{"formula": "Li2PoBr6", "sg": "P-31m", "xc": "r2SCAN+rVV10", "principal EFG component Vzz at the Li site [×10²¹ V/m²]": -0.006, "electric field gradient asymmetry η at the lithium nucleus": 0.00, "abs(CQ) for Li [MHz]": 0.0054, "highest ν_NQR(Li) [MHz]": 0.0027, "principal EFG component Vzz at the Po site [×10²¹ V/m²]": -1.29, "electric field gradient asymmetry η at the polonium nucleus": 0.00}
{"formula": "GaRu3Y4", "sg": "#123", "xc": "r2SCAN", "principal EFG component Vzz at the Y site [×10²¹ V/m²]": -2.15, "electric field gradient asymmetry η at the yttrium nucleus": 0.29, "principal EFG component Vzz at the Ga site [×10²¹ V/m²]": -1.14, "electric field gradient asymmetry η at the gallium nucleus": 0.00, "abs(CQ) for Ga [MHz]": 4.71, "highest ν_NQR(Ga) [MHz]": 2.35}
{"formula": "Hf4AuZn", "sg": "P4/mmm", "xc": "r2SCAN", "principal EFG component Vzz at the Zn site [×10²¹ V/m²]": -1.78, "electric field gradient asymmetry η at the zinc nucleus": 0.00, "abs(CQ) for Zn [MHz]": 5.26, "highest ν_NQR(Zn) [MHz]": 1.58}
{"formula": "CaCuY2", "sg": "#123", "xc": "r2SCAN", "principal EFG component Vzz at the Ca site [×10²¹ V/m²]": -1.83, "electric field gradient asymmetry η at the calcium nucleus": 0.00, "abs(CQ) for Ca [MHz]": 1.81, "highest ν_NQR(Ca) [MHz]": 0.388, "principal EFG component Vzz at the Y site [×10²¹ V/m²]": 0.97, "electric field gradient asymmetry η at the yttrium nucleus": 0.00}